Calculations on Co₂Ag₃Al₃ [P4/mmm] with PET-OMat-S (machine-learned potential) yield a bulk modulus of 114 GPa.

With PET-MAD-S 1.6+D3(BJ) (machine-learned potential), we obtain for H3CdSBr3 [P1] a bulk modulus of 13 GPa.

Calculations on HfNb₂Sn [P2₁/m] with PET-OMat-S (machine-learned potential) yield a bulk modulus of 134 GPa.

Calculations on HfZr₂S₃Se₃ [Cm] with PET-OMat-S+D3(BJ) (machine-learned potential) yield a bulk modulus of 41 GPa.

With GGA-PBEsol, we obtain for Sr₂MoCdO₆ [Fm-3m] a bulk modulus of 137 GPa.

With PET-OMat-S (machine-learned potential), we obtain for LaPd4Al [Cmmm] a bulk modulus of 118 GPa.

With HSE06 hybrid DFT, we obtain for Ti₂V₃Rh [R-3m] (lattice fixed to that of Hf₂V₃Rh) a bulk modulus of 131 GPa.

Calculations on Y₂SnTe₄ [P1] (chemically ordered, P1) with PET-OMAD-S (machine-learned potential) yield a bulk modulus of 31 GPa.